Li2UP2 (P-3m1)
functional: r2SCAN+rVV10
remark: the magnetic order is undecided
magnetic moment: 0.4 μB/atom

LuWC2 (R-3m)
functional: time-dependent r2SCAN
main peak of electron energy loss by TDDFT: 23.0 eV

Ga2BiSb (I-42d)
functional: r2SCAN+rVV10
formation energy: -0.1 eV/atom

Bi2In3O8 (C2/m)
functional: Meep, on r2SCAN
wire-grid extinction ratio at 248 nm: 17.4 dB
wire-grid transmittance at 248 nm: 56 %